DFT results

According to transition-state theory on optB88-vdW//r²SCAN+rVV10 (no better than guessing on published processes), the initial uptake of TiCl4 after the inhibitor acetylacetone (enol) (100 Pa; a layer with a one-molecule gap in each cell wherever it stays) on clean (100) face of TiN versus amorphous Si$_3$N$_4$ carrying 4.3 NH$_2$ and 4.3 NH groups per square nanometer (precursor pressure of 10 Pa) (remark: r2SCAN+rVV10 missed its lab check on sticking probabilities; first steps on ideal surfaces, not a film's selectivity; one patch of a glass that a learned potential made; the slab has a lower form; this approach missed its lab check on selectivity; uptake on TiN(100) is rough) has a log₁₀ of the uptake-rate ratio of TiN(100) to Si$_3$N$_4$ at 150 °C of 16.4, a log₁₀ of the uptake-rate ratio of TiN(100) to Si$_3$N$_4$ at 250 °C of 14.3 and a log₁₀ of the uptake-rate ratio of TiN(100) to Si$_3$N$_4$ at 350 °C of 12.8.